Simulation summary

BaRh6SiSb3 (P-6m2); DFT (r2SCAN); antimony 5s occupation number per atom: 1.6; mean energy of the filled antimony 5s states measured from the Fermi level: -10.32 eV; antimony 5p occupation number per atom: 3.4; mean energy of the filled antimony 5p states measured from the Fermi level: -4.25 eV
Ca2FePdO6 (P2_1/c); r2SCAN+U; iron 3d occupation number per atom: 5.6; mean energy of the filled iron 3d states measured from the Fermi level: -5.73 eV; palladium 4d occupation number per atom: 7.8; mean energy of the filled palladium 4d states measured from the Fermi level: -3.96 eV; oxygen 2p occupation number per atom: 5.1; mean energy of the filled oxygen 2p states measured from the Fermi level: -2.55 eV
NbVGa (Imma); DFT (r2SCAN); gallium 4p occupation number per atom: 2.5; mean energy of the filled gallium 4p states measured from the Fermi level: -3.15 eV
LaYCuGa (F-43m); DFT (r2SCAN); copper 3d occupation number per atom: 9.7; mean energy of the filled copper 3d states measured from the Fermi level: -2.94 eV; gallium 4s occupation number per atom: 1.2; mean energy of the filled gallium 4s states measured from the Fermi level: -6.10 eV; gallium 4p occupation number per atom: 2.4; mean energy of the filled gallium 4p states measured from the Fermi level: -1.54 eV
double perovskite NaLa2RuO6; DFT (r2SCAN); oxygen 2p occupation number per atom: 4.8; occupied O 2p band center relative to the valence band maximum: -2.48 eV
Sc2AlMoO6 (R3); r2SCAN+U; oxygen 2p occupation number per atom: 5.0; occupied O 2p band center relative to the valence band maximum: -3.62 eV
CuTiTaS4 (Imma); DFT (r2SCAN); copper 3d occupation number per atom: 9.7; mean energy of the filled copper 3d states measured from the Fermi level: -2.90 eV; titanium 3d occupation number per atom: 2.7; mean energy of the filled titanium 3d states measured from the Fermi level: -3.01 eV; tantalum 5d occupation number per atom: 3.7; sulfur 3p occupation number per atom: 4.7
Ba5Au3 (C2/m); DFT (r2SCAN); barium 5p occupation number per atom: 6.0; mean energy of the filled barium 5p states measured from the Fermi level: -14.55 eV; gold 5d occupation number per atom: 9.8; mean energy of the filled gold 5d states measured from the Fermi level: -4.67 eV
LaRhAu (Pmma); DFT (r2SCAN); lanthanum 5d occupation number per atom: 2.0; mean energy of the filled lanthanum 5d states measured from the Fermi level: -2.69 eV; lanthanum 4f occupation number per atom: 0.2; mean energy of the filled lanthanum 4f states measured from the Fermi level: -2.18 eV; rhodium 4d occupation number per atom: 8.3; mean energy of the filled rhodium 4d states measured from the Fermi level: -2.49 eV
SrCu3Ga2 (P6/mmm); DFT (r2SCAN); copper 3d occupation number per atom: 9.7; mean energy of the filled copper 3d states measured from the Fermi level: -3.31 eV; gallium 4s occupation number per atom: 1.4; mean energy of the filled gallium 4s states measured from the Fermi level: -6.63 eV; gallium 4p occupation number per atom: 2.7; mean energy of the filled gallium 4p states measured from the Fermi level: -3.20 eV
Cu2HfAl (P6_3/mmc); DFT (r2SCAN); copper 3d occupation number per atom: 9.6; mean energy of the filled copper 3d states measured from the Fermi level: -3.89 eV; hafnium 5d occupation number per atom: 3.3; mean energy of the filled hafnium 5d states measured from the Fermi level: -2.62 eV; aluminum 3p occupation number per atom: 2.7; mean energy of the filled aluminum 3p states measured from the Fermi level: -3.23 eV
CaSc3Zn4 (P4/mmm); DFT (r2SCAN); scandium 3d occupation number per atom: 2.2; mean energy of the filled scandium 3d states measured from the Fermi level: -1.50 eV; zinc 3d occupation number per atom: 9.9; mean energy of the filled zinc 3d states measured from the Fermi level: -7.24 eV
CrN2Se2 (C2/m); r2SCAN+rVV10; chromium 3d occupation number per atom: 4.7; mean energy of the filled chromium 3d states measured from the Fermi level: -1.84 eV; nitrogen 2p occupation number per atom: 3.0; mean energy of the filled nitrogen 2p states measured from the Fermi level: -6.37 eV; selenium 4p occupation number per atom: 4.3; mean energy of the filled selenium 4p states measured from the Fermi level: -2.52 eV
Mn15Co4Ga (P4/mmm); DFT (r2SCAN); gallium 4p occupation number per atom: 3.1; mean energy of the filled gallium 4p states measured from the Fermi level: -3.60 eV
KC6OF5·2H2O (C2/c); r2SCAN+rVV10; potassium 3p occupation number per atom: 6.0; occupied K 3p band center relative to the valence band maximum: -12.29 eV; hydrogen 1s occupation number per atom: 0.4; occupied H 1s band center relative to the valence band maximum: -7.62 eV; carbon 2p occupation number per atom: 2.3; occupied C 2p band center relative to the valence band maximum: -6.45 eV
Fe2PtI8 (C2/m); r2SCAN+U+rVV10; iron 3d occupation number per atom: 6.1; occupied Fe 3d band center relative to the valence band maximum: -5.60 eV; platinum 5d occupation number per atom: 8.9; occupied Pt 5d band center relative to the valence band maximum: -1.99 eV; iodine 5p occupation number per atom: 5.3; occupied I 5p band center relative to the valence band maximum: -1.95 eV
Au5Zn2In (Cmmm); DFT (r2SCAN); gold 5d occupation number per atom: 9.7; mean energy of the filled gold 5d states measured from the Fermi level: -4.93 eV; zinc 3d occupation number per atom: 10; mean energy of the filled zinc 3d states measured from the Fermi level: -7.87 eV; indium 5s occupation number per atom: 1.3; mean energy of the filled indium 5s states measured from the Fermi level: -6.17 eV
Co2TeO3 (C2/c); r2SCAN+U; oxygen 2p occupation number per atom: 5.1; occupied O 2p band center relative to the valence band maximum: -5.08 eV
C10H16Ag2Br4N4 (P21/c); r2SCAN+rVV10; silver 4d occupation number per atom: 9.9; occupied Ag 4d band center relative to the valence band maximum: -2.27 eV; carbon 2p occupation number per atom: 2.8; occupied C 2p band center relative to the valence band maximum: -6.45 eV; nitrogen 2p occupation number per atom: 2.9; occupied N 2p band center relative to the valence band maximum: -6.99 eV
BIT (Pc); DFT (r2SCAN); bismuth 6s occupation number per atom: 1.8; occupied Bi 6s band center relative to the valence band maximum: -8.11 eV; bismuth 6p occupation number per atom: 1.3; occupied Bi 6p band center relative to the valence band maximum: -3.71 eV; titanium 3d occupation number per atom: 2.0; occupied Ti 3d band center relative to the valence band maximum: -3.24 eV
C12H22O6Zn (P-1); r2SCAN+rVV10; oxygen 2p occupation number per atom: 4.8; occupied O 2p band center relative to the valence band maximum: -3.88 eV
Co2PtTe6 (P-31m); r2SCAN+rVV10; tellurium 5p occupation number per atom: 4.1; mean energy of the filled tellurium 5p states measured from the Fermi level: -3.41 eV
BaPd3Ga (Cm); DFT (r2SCAN); gallium 4p occupation number per atom: 2.2; mean energy of the filled gallium 4p states measured from the Fermi level: -3.01 eV
Sr2FeTeO6 (P-1); r2SCAN+U; iron 3d occupation number per atom: 6.2; occupied Fe 3d band center relative to the valence band maximum: -3.51 eV; tellurium 5s occupation number per atom: 0.7; occupied Te 5s band center relative to the valence band maximum: -10.91 eV; tellurium 5p occupation number per atom: 1.2; occupied Te 5p band center relative to the valence band maximum: -7.02 eV